Computed values

Calculations on holes in Cs3B12H12Cl in No. 166 with r2SCAN + spin-orbit coupling yield a S at carrier concentration 1e+18 cm⁻³ and T = 600 K of 811 μV K⁻¹, a S at carrier concentration 1e+19 cm⁻³ and T = 600 K of 613 μV K⁻¹, a S at carrier concentration 1e+20 cm⁻³ and T = 600 K of 414 μV K⁻¹ and a S at carrier concentration 1e+21 cm⁻³ and T = 600 K of 213 μV K⁻¹.
Calculations on holes in Ba2SrUO6 in P21/c with r2SCAN + spin-orbit coupling yield a S at carrier concentration 1e+18 cm⁻³ and T = 600 K of 807 μV K⁻¹, a S at carrier concentration 1e+19 cm⁻³ and T = 600 K of 608 μV K⁻¹, a S at carrier concentration 1e+20 cm⁻³ and T = 600 K of 410 μV K⁻¹ and a S at carrier concentration 1e+21 cm⁻³ and T = 600 K of 215 μV K⁻¹.
Calculations on holes in CaZrV2O8 in I-4m2 with r2SCAN + spin-orbit coupling yield a S at carrier concentration 1e+18 cm⁻³ and T = 600 K of 813 μV K⁻¹, a S at carrier concentration 1e+19 cm⁻³ and T = 600 K of 615 μV K⁻¹, a S at carrier concentration 1e+20 cm⁻³ and T = 600 K of 417 μV K⁻¹ and a S at carrier concentration 1e+21 cm⁻³ and T = 600 K of 226 μV K⁻¹.
With HSE06 + spin-orbit coupling, we obtain for electrons in GaZn2O2N in No. 36 a S at carrier concentration 1e+18 cm⁻³ and T = 600 K of -392 μV K⁻¹, a S at carrier concentration 1e+19 cm⁻³ and T = 600 K of -203 μV K⁻¹ and a S at carrier concentration 1e+20 cm⁻³ and T = 600 K of -66 μV K⁻¹.
Calculations on electrons in Sc2GeSe4 in No. 227 with HSE06 + spin-orbit coupling yield a S at carrier concentration 1e+18 cm⁻³ and T = 600 K of -724 μV K⁻¹, a S at carrier concentration 1e+19 cm⁻³ and T = 600 K of -526 μV K⁻¹, a S at carrier concentration 1e+20 cm⁻³ and T = 600 K of -329 μV K⁻¹ and a S at carrier concentration 1e+21 cm⁻³ and T = 600 K of -145 μV K⁻¹.
With HSE06 + spin-orbit coupling, we obtain for electrons in PtCs2H6 in No. 225 a S at carrier concentration 1e+18 cm⁻³ and T = 600 K of -690 μV K⁻¹, a S at carrier concentration 1e+19 cm⁻³ and T = 600 K of -492 μV K⁻¹, a S at carrier concentration 1e+20 cm⁻³ and T = 600 K of -296 μV K⁻¹ and a S at carrier concentration 1e+21 cm⁻³ and T = 600 K of -117 μV K⁻¹.
With r2SCAN + spin-orbit coupling, we obtain for electrons in CuSe2Cl in No. 14 (remark: The undoped crystal's own electrons and holes change the coefficient by 10 μV/K or more up to 10¹⁸ per cm³ at 600 K and up to 10¹⁹ at 900 K, and the second set's often at heavier doping and lower temperature too. Those values hang on the gap, and on giving electrons and holes the same relaxation time. r2SCAN usually makes a gap too narrow. HSE06 gives these bands a gap of 1.52 eV) a S at carrier concentration 1e+18 cm⁻³ and T = 600 K of -547 μV K⁻¹, a S at carrier concentration 1e+19 cm⁻³ and T = 600 K of -395 μV K⁻¹, a S at carrier concentration 1e+20 cm⁻³ and T = 600 K of -210 μV K⁻¹ and a S at carrier concentration 1e+21 cm⁻³ and T = 600 K of -78 μV K⁻¹.
With r2SCAN + spin-orbit coupling, we obtain for electrons in WMo3Se8 in P-6m2 (remark: The undoped crystal's own electrons and holes change the coefficient by 10 μV/K or more up to 10¹⁸ per cm³ at 900 K, and the second set's often at heavier doping and lower temperature too. Those values hang on the gap, and on giving electrons and holes the same relaxation time. r2SCAN usually makes a gap too narrow) a S at carrier concentration 1e+18 cm⁻³ and T = 600 K of -686 μV K⁻¹, a S at carrier concentration 1e+19 cm⁻³ and T = 600 K of -489 μV K⁻¹, a S at carrier concentration 1e+20 cm⁻³ and T = 600 K of -296 μV K⁻¹ and a S at carrier concentration 1e+21 cm⁻³ and T = 600 K of -134 μV K⁻¹.
Calculations on electrons in WBa2O3F4 in No. 9 with r2SCAN + spin-orbit coupling yield a S at carrier concentration 1e+18 cm⁻³ and T = 600 K of -752 μV K⁻¹, a S at carrier concentration 1e+19 cm⁻³ and T = 600 K of -553 μV K⁻¹, a S at carrier concentration 1e+20 cm⁻³ and T = 600 K of -354 μV K⁻¹ and a S at carrier concentration 1e+21 cm⁻³ and T = 600 K of -147 μV K⁻¹.
Calculations on holes in Cu2CdGeTe2S2 in C2 with r2SCAN + spin-orbit coupling (remark: The undoped crystal's own electrons and holes change the coefficient by 10 μV/K or more up to 10¹⁸ per cm³ at 600 K and up to 10¹⁹ at 900 K, and the second set's often at heavier doping and lower temperature too. Those values, of which some even have their sign reversed, hang on the gap, and on giving electrons and holes the same relaxation time. r2SCAN usually makes a gap too narrow. HSE06 gives these bands a gap of 0.97 eV) yield a S at carrier concentration 1e+18 cm⁻³ and T = 600 K of 203 μV K⁻¹, a S at carrier concentration 1e+19 cm⁻³ and T = 600 K of 393 μV K⁻¹, a S at carrier concentration 1e+20 cm⁻³ and T = 600 K of 230 μV K⁻¹ and a S at carrier concentration 1e+21 cm⁻³ and T = 600 K of 118 μV K⁻¹.
With HSE06 + spin-orbit coupling, we obtain for holes in LaAs2P in No. 6 a S at carrier concentration 1e+18 cm⁻³ and T = 600 K of 12 μV K⁻¹, a S at carrier concentration 1e+19 cm⁻³ and T = 600 K of 65 μV K⁻¹, a S at carrier concentration 1e+20 cm⁻³ and T = 600 K of 160 μV K⁻¹ and a S at carrier concentration 1e+21 cm⁻³ and T = 600 K of 95 μV K⁻¹.
Calculations on holes in Ga2LiKCs4F12 in No. 166 with r2SCAN + spin-orbit coupling (remark: The holes are so heavy that they may hop rather than move in bands, which the calculation assumes) yield a S at carrier concentration 1e+18 cm⁻³ and T = 600 K of 873 μV K⁻¹, a S at carrier concentration 1e+19 cm⁻³ and T = 600 K of 674 μV K⁻¹, a S at carrier concentration 1e+20 cm⁻³ and T = 600 K of 476 μV K⁻¹ and a S at carrier concentration 1e+21 cm⁻³ and T = 600 K of 278 μV K⁻¹.
Calculations on electrons in BaGeTeO6 in P312 with HSE06 + spin-orbit coupling yield a S at carrier concentration 1e+18 cm⁻³ and T = 600 K of -491 μV K⁻¹, a S at carrier concentration 1e+19 cm⁻³ and T = 600 K of -296 μV K⁻¹ and a S at carrier concentration 1e+20 cm⁻³ and T = 600 K of -123 μV K⁻¹.
With HSE06 + spin-orbit coupling, we obtain for electrons in strontium hexafluoroaurate (SrAu2F12) in No. 115 a S at carrier concentration 1e+18 cm⁻³ and T = 600 K of -710 μV K⁻¹, a S at carrier concentration 1e+19 cm⁻³ and T = 600 K of -512 μV K⁻¹, a S at carrier concentration 1e+20 cm⁻³ and T = 600 K of -318 μV K⁻¹ and a S at carrier concentration 1e+21 cm⁻³ and T = 600 K of -144 μV K⁻¹.
Calculations on holes in BaSi7P10 in P1 with r2SCAN + spin-orbit coupling (remark: The undoped crystal's own electrons and holes change the coefficient by 10 μV/K or more up to 10¹⁸ per cm³ at 900 K, and the second set's often at heavier doping and lower temperature too. Those values hang on the gap, and on giving electrons and holes the same relaxation time. r2SCAN usually makes a gap too narrow. HSE06 gives these bands a gap of 1.38 eV) yield a S at carrier concentration 1e+18 cm⁻³ and T = 600 K of 671 μV K⁻¹, a S at carrier concentration 1e+19 cm⁻³ and T = 600 K of 473 μV K⁻¹, a S at carrier concentration 1e+20 cm⁻³ and T = 600 K of 276 μV K⁻¹ and a S at carrier concentration 1e+21 cm⁻³ and T = 600 K of 87 μV K⁻¹.
Calculations on holes in CrAg6SiO8 in No. 141 with r2SCAN + spin-orbit coupling (remark: The undoped crystal's own electrons and holes change the coefficient by 10 μV/K or more up to 10²⁰ per cm³ at 300 K, up to 10²⁰ at 600 K and up to 10²¹ at 900 K, and the second set's often at heavier doping and lower temperature too. Those values, of which some even have their sign reversed, hang on the gap, and on giving electrons and holes the same relaxation time. r2SCAN can close a real gap. HSE06 gives these bands a gap of 0.68 eV) yield a S at carrier concentration 1e+18 cm⁻³ and T = 600 K of -44 μV K⁻¹, a S at carrier concentration 1e+19 cm⁻³ and T = 600 K of -40 μV K⁻¹, a S at carrier concentration 1e+20 cm⁻³ and T = 600 K of -4 μV K⁻¹ and a S at carrier concentration 1e+21 cm⁻³ and T = 600 K of 55 μV K⁻¹.
Calculations on holes in wolframite-type scandium tantalate with r2SCAN + spin-orbit coupling yield a S at carrier concentration 1e+18 cm⁻³ and T = 600 K of 841 μV K⁻¹, a S at carrier concentration 1e+19 cm⁻³ and T = 600 K of 643 μV K⁻¹, a S at carrier concentration 1e+20 cm⁻³ and T = 600 K of 445 μV K⁻¹ and a S at carrier concentration 1e+21 cm⁻³ and T = 600 K of 252 μV K⁻¹.
Calculations on holes in Pd3Sr2O8 in No. 166 with r2SCAN + spin-orbit coupling (remark: The undoped crystal's own electrons and holes change the coefficient by 10 μV/K or more up to 10¹⁸ per cm³ at 600 K and up to 10¹⁹ at 900 K, and the second set's often at heavier doping and lower temperature too. Those values, of which some even have their sign reversed, hang on the gap, and on giving electrons and holes the same relaxation time. r2SCAN usually makes a gap too narrow. HSE06 gives these bands a gap of 2.35 eV) yield a S at carrier concentration 1e+18 cm⁻³ and T = 600 K of 588 μV K⁻¹, a S at carrier concentration 1e+19 cm⁻³ and T = 600 K of 513 μV K⁻¹, a S at carrier concentration 1e+20 cm⁻³ and T = 600 K of 317 μV K⁻¹ and a S at carrier concentration 1e+21 cm⁻³ and T = 600 K of 132 μV K⁻¹.
Calculations on holes in Pt2TlS3 in No. 164 with HSE06 + spin-orbit coupling yield a S at carrier concentration 1e+18 cm⁻³ and T = 600 K of 675 μV K⁻¹, a S at carrier concentration 1e+19 cm⁻³ and T = 600 K of 477 μV K⁻¹, a S at carrier concentration 1e+20 cm⁻³ and T = 600 K of 284 μV K⁻¹ and a S at carrier concentration 1e+21 cm⁻³ and T = 600 K of 116 μV K⁻¹.
Calculations on holes in delafossite RhAgO2 in No. 166 with HSE06 + spin-orbit coupling yield a S at carrier concentration 1e+18 cm⁻³ and T = 600 K of 807 μV K⁻¹, a S at carrier concentration 1e+19 cm⁻³ and T = 600 K of 608 μV K⁻¹, a S at carrier concentration 1e+20 cm⁻³ and T = 600 K of 410 μV K⁻¹ and a S at carrier concentration 1e+21 cm⁻³ and T = 600 K of 216 μV K⁻¹.
Calculations on holes in Cu2Bi2O2TeS in No. 99 with HSE06 + spin-orbit coupling yield a S at carrier concentration 1e+18 cm⁻³ and T = 600 K of 66 μV K⁻¹, a S at carrier concentration 1e+19 cm⁻³ and T = 600 K of 286 μV K⁻¹, a S at carrier concentration 1e+20 cm⁻³ and T = 600 K of 264 μV K⁻¹ and a S at carrier concentration 1e+21 cm⁻³ and T = 600 K of 94 μV K⁻¹.
Calculations on holes in STO (SrTiO3) in No. 74 with HSE06 + spin-orbit coupling yield a S at carrier concentration 1e+18 cm⁻³ and T = 600 K of 808 μV K⁻¹, a S at carrier concentration 1e+19 cm⁻³ and T = 600 K of 610 μV K⁻¹, a S at carrier concentration 1e+20 cm⁻³ and T = 600 K of 412 μV K⁻¹ and a S at carrier concentration 1e+21 cm⁻³ and T = 600 K of 218 μV K⁻¹.
Calculations on electrons in ZnBaOSe in No. 63 with HSE06 + spin-orbit coupling yield a S at carrier concentration 1e+18 cm⁻³ and T = 600 K of -495 μV K⁻¹, a S at carrier concentration 1e+19 cm⁻³ and T = 600 K of -302 μV K⁻¹ and a S at carrier concentration 1e+20 cm⁻³ and T = 600 K of -134 μV K⁻¹.
With r2SCAN + spin-orbit coupling, we obtain for electrons in ZnBaSbF in No. 129 (remark: The undoped crystal's own electrons and holes change the coefficient by 10 μV/K or more up to 10²⁰ per cm³ at 300 K, up to 10²⁰ at 600 K and up to 10²⁰ at 900 K, and the second set's often at heavier doping and lower temperature too. Those values, of which some even have their sign reversed, hang on the gap, and on giving electrons and holes the same relaxation time. r2SCAN can close a real gap) a S at carrier concentration 1e+18 cm⁻³ and T = 600 K of 0 μV K⁻¹, a S at carrier concentration 1e+19 cm⁻³ and T = 600 K of -2 μV K⁻¹ and a S at carrier concentration 1e+20 cm⁻³ and T = 600 K of -16 μV K⁻¹.